At the DFT-PBEsol level, NiTi [#11] shows a shortest distance from Ni to its first shell of neighbours of 2.511 Å and a longest distance from Ni to its first shell of neighbours of 2.883 Å.
At the DFT-HSE06 level, NiPtAg2O4 [#10] shows a shortest distance from Ni to its first shell of neighbours of 1.891 Å and a longest distance from Ni to its first shell of neighbours of 1.891 Å.